First-principles data

C18H14O4 (P-1) by HSE06 hybrid DFT -> calculated band gap 2.76 eV
CeSnOS2 (P4/nmm, #129) by r2SCAN meta-GGA -> plasma frequency 3.10 eV, rms Fermi velocity 2.69 ×10⁵ m/s, resistivity times mean free path 24.1 ×10⁻¹⁶ Ω m², lowest plasma frequency 0.49 eV, highest plasma frequency 3.78 eV, resistivity times mean free path along best axis 16.7 ×10⁻¹⁶ Ω m²
YAsS (Pnma, #62) by r2SCAN meta-GGA -> bulk modulus 88 GPa
Mn7GaN2 (P4/mmm) by r2SCAN meta-GGA -> states at the Fermi level 0.45 per eV per atom
RaCoF6 (P-1) by r²SCAN+U -> sizes of spin moments (with spin-orbit coupling, Co) 0.90 μB
CaPt2Al2 (P4/nmm, #129) by r2SCAN meta-GGA -> unscreened plasma energy of free electrons 4.10 eV, least unscreened plasma energy over polarisations 3.34 eV, lowest plasmon 14.33 eV, plasmonic quality −ε1/ε2 at 633 nm 0.96, sunlight absorbed by an opaque piece 31 %, daylight through a 10 nm film 34 %
lapieite (CuNiSbS3) by r2SCAN meta-GGA -> electron density of states mass 1.2 m_e, effective density of conduction states at 300 K 3.3e+19 per cm³, distance to the next conduction band 0.17 eV, hole mass 1.0 m_e, hole density of states mass 2.5 m_e, effective density of valence states at 300 K 9.8e+19 per cm³
K3Sr3AlP4 (P6_3mc, #186) by r²SCAN+rVV10 -> mean Bader charge (K) 0.72 e, mean Bader charge (Sr) 1.41 e, mean Bader charge (Al) 2.08 e, mean Bader charge (P) -2.12 e
MnCo (Imma) by r2SCAN meta-GGA -> states at the Fermi level 0.46 per eV per atom
Ca5AgCl12 (C2/m, #12) by r²SCAN+rVV10 -> mean Bader basin volume (Ag) 17.1 Å³, mean Bader basin volume (Ca) 13.2 Å³, mean Bader basin volume (Cl) 33.0 Å³
PdS2O5 (Cmcm, #63) by r²SCAN+rVV10 -> gap slope with pressure -42.2 meV/GPa, calculated gap slope with log volume 0.83 eV, calculated least direct gap slope with log volume 0.83 eV, hydrostatic bulk modulus 19.7 GPa
Ba4AgI2Br (P2/m, #10) by r²SCAN+rVV10 -> mean Bader basin volume (Ag) 51.0 Å³, mean Bader basin volume (Ba) 32.3 Å³, mean Bader basin volume (I) 52.3 Å³, mean Bader basin volume (Br) 40.0 Å³